Compound, Space group, System, Method, Remark, Calculated electronic band gap [eV]
trigonal ordered Ba₀.₅Ca₀.₅AuAs, P-3m1, -, r²SCAN, -, 0.00
cubic CsSbN₂, Fd-3m, at 4 GPa, evGW0@r2SCAN, -, 2.35
Cu2SiSe3, P21/c, +1.5% biaxial strain in the (001) plane, HSE06, "doubtful: the k-points may have missed a band edge, or a crossing of bands", 1.97
trigonal Sc₂CF₂, P-3m1, -, HSE06, -, 1.86